DFT results

compound	space group	case	functional	remark	result	expt.
InGaAlP3	P3m1	-	HSE03	-	calculated band gap 1.82 eV	-
NaSr2O6Cl	Fm-3m	-	DFT (PBE)	-	effective mass of electrons 0.54 m_0	-
Ti2N2FBr	-	ultrathin sheet, under an in-plane biaxial strain of +1.5%	RPBE	doubtful	E_vac − E_VBM 6.43 eV	-
NaLiBa6N2	P-6m2	+3% biaxial strain in the (0001) plane	RPBE	-	N(E) within ~0.2 eV of E_F 0.685 states/eV per atom; strain energy E_s 8.783 meV atom⁻¹; average in-plane stress (σ_xx + σ_yy)/2 (tensile > 0) 1.069 GPa	-
La2GaAl2As	Imm2	+0.8% equibiaxial strain in (001)	DFT (PBEsol)	-	strain energy E_s 1.072 meV atom⁻¹; average in-plane stress (σ_xx + σ_yy)/2 (tensile > 0) 0.953 GPa	-
CaCu2O2	I41/amd	20 GPa	DFT (PBE)	-	calculated band gap 1.02 eV	-
TaVN2	P4/mmm	-	DFT (PBEsol)	-	lattice parameter a 3.017 angstrom; length of lattice vector c 4.241 angstrom; theoretical density 11.18 g/cm^3; mean distance to the closest neighbouring atom 2.121 angstrom	-
ordered SnS0.2Se1.8	P3m1	-	DFT (LDA)	doubtful: it includes the strain energy of another functional's geometry	ΔH_f -0.33 eV/atom	-
moissanite-6H (carborundum)	-	relaxed from P63mc	r2SCAN+D3(BJ)	doubtful: it includes the strain energy of another functional's geometry	ΔH_f -0.38 eV/atom	formation enthalpy -65.2 kJ/mol (6H, 298 K)
Pb2HfTiO6	P4mm	-	DFT (PBE)	-	theoretical density 8.747 g/cm^3; mean distance to the closest neighbouring atom 2.058 angstrom; lattice parameter a 5.695 angstrom; length of lattice vector c 4.312 angstrom; shortest distance between lead and a neighbouring atom 2.544 angstrom	-
CdI2-type stannic selenide	-	-	PBE+D3(BJ)	-	theoretical density 6.000 g/cm^3; mean distance to the closest neighbouring atom 2.727 angstrom; lattice parameter a 3.835 angstrom; length of lattice vector c 6.011 angstrom; average distance from the Se site to its 3 nearest neighbors 2.727 angstrom	density 6.01 g/cm³ (trigonal), a = 3.799 Å (CdI2 type (C6))
Mo3C2	P63/mmc	-	DFT (r2SCAN)	-	V/N 12.2 Å3/atom	-